Computed values

According to MACE-MPA-0 (machine-learned potential), LaSiZn3 (space group P4mm) has a polycrystalline shear modulus in the Voigt-Reuss-Hill approximation of 45.33 GPa, a modulus of elasticity (Hill average) of 113.4 GPa, an elastic tensor component C11 of 123.9 GPa, an elastic tensor component C12 of 49.23 GPa, an elastic tensor component C13 of 50.98 GPa and an elastic tensor component C33 of 134.8 GPa. According to PET-MAD-S 1.6 (machine-learned potential), CuHfZr4 (space group P4/mmm) has a polycrystalline shear modulus in the Voigt-Reuss-Hill approximation of 34.43 GPa, a modulus of elasticity (Hill average) of 91.10 GPa, an elastic tensor component C11 of 134.2 GPa, an elastic tensor component C12 of 53.61 GPa, an elastic tensor component C13 of 73.40 GPa and an elastic tensor component C33 of 103.8 GPa. According to SevenNet-0 (machine-learned potential), B6N5P (space group Pmm2) has a polycrystalline shear modulus in the Voigt-Reuss-Hill approximation of 168.6 GPa, a modulus of elasticity (Hill average) of 412.2 GPa, a VRH Poisson's ratio of 0.223, an empirically estimated Vickers hardness of 25.45 GPa, a longitudinal wave velocity of the polycrystalline aggregate of 11.82 km/s and a transverse acoustic velocity v_T in polycrystalline form of 7.058 km/s. At the PET-OMAD-S (machine-learned potential) level, CaAg4Sb2 (space group R-3m) shows a polycrystalline shear modulus in the Voigt-Reuss-Hill approximation of 16.48 GPa, a modulus of elasticity (Hill average) of 45.36 GPa, an elastic tensor component C11 of 121.9 GPa, an elastic tensor component C12 of 58.71 GPa, an elastic tensor component C13 of 32.76 GPa and an elastic tensor component C33 of 80.71 GPa. According to r²SCAN, Ag5F8Sc (space group C2/m) has a polycrystalline shear modulus in the Voigt-Reuss-Hill approximation of 6.93 GPa, a modulus of elasticity (Hill average) of 19.82 GPa, a VRH Poisson's ratio of 0.430, a longitudinal wave velocity of the polycrystalline aggregate of 3.160 km/s and a transverse acoustic velocity v_T in polycrystalline form of 1.108 km/s. At the PET-OMat-S (machine-learned potential) level, BaCdZn (space group C2/m) shows a polycrystalline shear modulus in the Voigt-Reuss-Hill approximation of 6.87 GPa, a modulus of elasticity (Hill average) of 18.85 GPa, a VRH Poisson's ratio of 0.373, a longitudinal wave velocity of the polycrystalline aggregate of 2.421 km/s, a transverse acoustic velocity v_T in polycrystalline form of 1.090 km/s and a Debye temperature from elastic constants of 117.5 K. At the SevenNet-l3i5 (machine-learned potential) level, Al3As2P (space group P3m1) shows a polycrystalline shear modulus in the Voigt-Reuss-Hill approximation of 33.32 GPa, a modulus of elasticity (Hill average) of 86.49 GPa, an elastic tensor component C11 of 121.0 GPa, an elastic tensor component C12 of 53.89 GPa, an elastic tensor component C13 of 39.91 GPa and an elastic tensor component C33 of 132.8 GPa. According to PET-OMat-S (machine-learned potential), AuTa (space group Cmcm) has a polycrystalline shear modulus in the Voigt-Reuss-Hill approximation of 45.99 GPa, a modulus of elasticity (Hill average) of 127.5 GPa, a VRH Poisson's ratio of 0.386, a longitudinal wave velocity of the polycrystalline aggregate of 3.739 km/s, a transverse acoustic velocity v_T in polycrystalline form of 1.609 km/s and a Debye temperature from elastic constants of 207.8 K. According to r²SCAN, CoNb3 (space group Pm-3n) has a polycrystalline shear modulus in the Voigt-Reuss-Hill approximation of 89.04 GPa, a modulus of elasticity (Hill average) of 233.0 GPa, an elastic tensor component C11 of 389.3 GPa, an elastic tensor component C12 of 109.7 GPa, an elastic tensor component C44 of 65.29 GPa and a VRH Poisson's ratio of 0.308. At the PBEsol level, B3NP2 (space group P3m1) shows a polycrystalline shear modulus in the Voigt-Reuss-Hill approximation of 142.6 GPa, a modulus of elasticity (Hill average) of 345.1 GPa, an elastic tensor component C11 of 360.0 GPa, an elastic tensor component C12 of 142.2 GPa and an elastic tensor component C13 of 64.84 GPa. According to MACE-MPA-0 (machine-learned potential), GeTaTi (space group I4/mmm) has a polycrystalline shear modulus in the Voigt-Reuss-Hill approximation of 43.18 GPa, a modulus of elasticity (Hill average) of 118.4 GPa, an elastic tensor component C11 of 170.0 GPa, an elastic tensor component C12 of 162.7 GPa, an elastic tensor component C13 of 103.8 GPa and an elastic tensor component C33 of 309.8 GPa. At the MACE-MPA-0 (machine-learned potential) level, CdSSe4Zn4 (space group R3m) shows a polycrystalline shear modulus in the Voigt-Reuss-Hill approximation of 22.54 GPa, a modulus of elasticity (Hill average) of 59.27 GPa, an elastic tensor component C11 of 88.73 GPa, an elastic tensor component C12 of 36.31 GPa, an elastic tensor component C13 of 31.53 GPa and an elastic tensor component C33 of 105.3 GPa. According to Stillinger-Weber (force field), Hg3Se7Zn4 (space group R3) has a polycrystalline shear modulus in the Voigt-Reuss-Hill approximation of 23.60 GPa, a modulus of elasticity (Hill average) of 62.65 GPa, an elastic tensor component C11 of 94.67 GPa, an elastic tensor component C12 of 44.77 GPa, an elastic tensor component C13 of 42.23 GPa and an elastic tensor component C33 of 97.02 GPa. According to PET-MAD-S 1.6 (machine-learned potential), I6Rb2Zr (space group Fm-3m) has a polycrystalline shear modulus in the Voigt-Reuss-Hill approximation of 3.23 GPa, a modulus of elasticity (Hill average) of 8.80 GPa, an elastic tensor component C11 of 11.94 GPa, an elastic tensor component C12 of 10.12 GPa, an elastic tensor component C44 of 6.98 GPa and a VRH Poisson's ratio of 0.363. According to MACE-MPA-0 (machine-learned potential), Hf5Cu (space group P4/mmm) has a polycrystalline shear modulus in the Voigt-Reuss-Hill approximation of 44.92 GPa, a modulus of elasticity (Hill average) of 119.0 GPa, an elastic tensor component C11 of 178.8 GPa, an elastic tensor component C12 of 63.89 GPa, an elastic tensor component C13 of 95.79 GPa and an elastic tensor component C33 of 145.9 GPa. According to PET-OMat-S (machine-learned potential), InSiSrZn2 (space group I4mm) has a polycrystalline shear modulus in the Voigt-Reuss-Hill approximation of 30.77 GPa, a modulus of elasticity (Hill average) of 76.61 GPa, an elastic tensor component C11 of 88.99 GPa, an elastic tensor component C12 of 22.20 GPa, an elastic tensor component C13 of 34.64 GPa and an elastic tensor component C33 of 90.54 GPa. According to PET-MAD-S 1.6 (machine-learned potential), GePtTi (space group P-62m) has a polycrystalline shear modulus in the Voigt-Reuss-Hill approximation of 53.15 GPa, a modulus of elasticity (Hill average) of 144.2 GPa, an elastic tensor component C11 of 246.1 GPa, an elastic tensor component C12 of 137.3 GPa, an elastic tensor component C13 of 135.2 GPa and an elastic tensor component C33 of 204.6 GPa. According to PBEsol, Br2CsIn (space group R-3m) has a polycrystalline shear modulus in the Voigt-Reuss-Hill approximation of 5.89 GPa, a modulus of elasticity (Hill average) of 15.80 GPa, an elastic tensor component C11 of 24.26 GPa, an elastic tensor component C12 of 11.00 GPa and an elastic tensor component C13 of 14.79 GPa. According to HSE06, AlAs2B3NP (space group Cm) has a polycrystalline shear modulus in the Voigt-Reuss-Hill approximation of 111.5 GPa, a modulus of elasticity (Hill average) of 267.6 GPa, a frequency of the highest optical mode at Γ in the computed cell of 783.9 cm^-1, a VRH Poisson's ratio of 0.200, an empirically estimated Vickers hardness of 16.83 GPa and a longitudinal wave velocity of the polycrystalline aggregate of 8.443 km/s. According to SevenNet-0 (machine-learned potential), Ca4LaMg (space group P4/mmm) has a polycrystalline shear modulus in the Voigt-Reuss-Hill approximation of 7.38 GPa, a modulus of elasticity (Hill average) of 19.58 GPa, an elastic tensor component C11 of 27.20 GPa, an elastic tensor component C12 of 11.94 GPa, an elastic tensor component C13 of 16.21 GPa and an elastic tensor component C33 of 27.26 GPa. At the GFN1-xTB (tight binding) level, AlAs2Ga5P4 (space group P3m1) shows a polycrystalline shear modulus in the Voigt-Reuss-Hill approximation of 29.92 GPa, a modulus of elasticity (Hill average) of 76.50 GPa, an elastic tensor component C11 of 88.88 GPa, an elastic tensor component C12 of 34.10 GPa, an elastic tensor component C13 of 34.81 GPa and an elastic tensor component C33 of 144.8 GPa. At the PBEsol level, Cd2Hg4S3Se2Te (space group P1) shows a polycrystalline shear modulus in the Voigt-Reuss-Hill approximation of 14.58 GPa, a modulus of elasticity (Hill average) of 40.06 GPa, a frequency of the highest optical mode at Γ in the computed cell of 273.1 cm^-1, a mixing energy relative to CdHg2S2Se and CdHg2Te2Se in the Cmc21 structure of 8.261 meV atom⁻¹, a VRH Poisson's ratio of 0.374 and a longitudinal wave velocity of the polycrystalline aggregate of 3.208 km/s. According to PBEsol, Na2ScSbS4 (space group P2/m) has a polycrystalline shear modulus in the Voigt-Reuss-Hill approximation of 31.69 GPa, a modulus of elasticity (Hill average) of 78.60 GPa, a VRH Poisson's ratio of 0.240, a longitudinal wave velocity of the polycrystalline aggregate of 5.251 km/s and a transverse acoustic velocity v_T in polycrystalline form of 3.071 km/s. According to PET-OMAD-S (machine-learned potential), antiperovskite InLa3O has a polycrystalline shear modulus in the Voigt-Reuss-Hill approximation of 23.95 GPa, a modulus of elasticity (Hill average) of 63.91 GPa, an elastic tensor component C11 of 111.7 GPa, an elastic tensor component C12 of 40.57 GPa, an elastic tensor component C44 of 18.30 GPa and a VRH Poisson's ratio of 0.334. At the PBEsol level, Be2P4PbSn (space group I-4) shows a polycrystalline shear modulus in the Voigt-Reuss-Hill approximation of 47.28 GPa, a modulus of elasticity (Hill average) of 117.0 GPa, an elastic tensor component C11 of 118.7 GPa, an elastic tensor component C12 of 53.17 GPa, an elastic tensor component C13 of 51.10 GPa and an elastic tensor component C33 of 119.3 GPa. At the PBEsol level, Pd3Ni3Cu2AuIn3 (space group P-1) shows a polycrystalline shear modulus in the Voigt-Reuss-Hill approximation of 61.96 GPa, a modulus of elasticity (Hill average) of 165.2 GPa, a frequency of the highest optical mode at Γ in the computed cell of 234.8 cm^-1, a mixing energy relative to PdNiAuIn and PdNiCuIn in the Pmmm structure of 9.025 meV atom⁻¹, a VRH Poisson's ratio of 0.333 and a longitudinal wave velocity of the polycrystalline aggregate of 4.703 km/s. At the MACE-MPA-0 (machine-learned potential) level, S2Si3TeY6 (space group C2/m) shows a polycrystalline shear modulus in the Voigt-Reuss-Hill approximation of 43.25 GPa, a modulus of elasticity (Hill average) of 108.0 GPa, a frequency of the highest optical mode at Γ in the computed cell of 282.5 cm^-1, a mixing energy relative to Y2SiTe and Y2SiS in the P4/mmm structure of 6.893 meV atom⁻¹, a VRH Poisson's ratio of 0.249 and a longitudinal wave velocity of the polycrystalline aggregate of 5.315 km/s. According to PBEsol, CaPb2SnTe4 (space group P2/m) has a polycrystalline shear modulus in the Voigt-Reuss-Hill approximation of 25.05 GPa, a modulus of elasticity (Hill average) of 63.22 GPa, a VRH Poisson's ratio of 0.262, a longitudinal wave velocity of the polycrystalline aggregate of 3.348 km/s and a transverse acoustic velocity v_T in polycrystalline form of 1.901 km/s. At the PBEsol level, Mg4S4TeZn (space group Imm2) shows a polycrystalline shear modulus in the Voigt-Reuss-Hill approximation of 17.17 GPa, a modulus of elasticity (Hill average) of 46.70 GPa, a VRH Poisson's ratio of 0.360, a longitudinal wave velocity of the polycrystalline aggregate of 5.170 km/s and a transverse acoustic velocity v_T in polycrystalline form of 2.420 km/s. At the MACE-MPA-0 (machine-learned potential) level, CMoTi2 (space group C2/m) shows a polycrystalline shear modulus in the Voigt-Reuss-Hill approximation of 60.03 GPa, a modulus of elasticity (Hill average) of 161.6 GPa, a VRH Poisson's ratio of 0.346, a longitudinal wave velocity of the polycrystalline aggregate of 6.329 km/s, a transverse acoustic velocity v_T in polycrystalline form of 3.069 km/s and a Debye temperature from elastic constants of 433.7 K. At the PBEsol level, KCdYF6 (space group P312) shows a polycrystalline shear modulus in the Voigt-Reuss-Hill approximation of 11.24 GPa, a modulus of elasticity (Hill average) of 29.44 GPa, an elastic tensor component C11 of 61.85 GPa, an elastic tensor component C12 of 36.22 GPa and an elastic tensor component C13 of 17.25 GPa. According to rVV10, HfRuBr6 (space group P-31m) has a polycrystalline shear modulus in the Voigt-Reuss-Hill approximation of 9.78 GPa, a modulus of elasticity (Hill average) of 24.88 GPa, an elastic tensor component C11 of 28.51 GPa, an elastic tensor component C12 of 8.33 GPa, an elastic tensor component C13 of 9.74 GPa and an elastic tensor component C33 of 60.72 GPa.